r2SCAN meta-GGA predicts that the (10-12) surface of Mo2SiC in P63/mmc has a surface energy γ of 1.67 J/m².

r2SCAN meta-GGA gives the (0001) surface plane of CsRbSn$_{2}$O$_{3}$ in R$\bar{3}$m (remark: may be polar) a surface energy γ of 0.43 J/m².

r2SCAN+rVV10 predicts that the (121) surface plane of Cu$_{4}$Ga$_{3}$AlTe$_{8}$ in C2 has a surface energy γ of 0.55 J/m².

r2SCAN+U+rVV10 predicts that the (100) surface of LaCu2O4 in C2/c (remark: perhaps lowered by a distortion) has a surface energy γ of 1.57 J/m².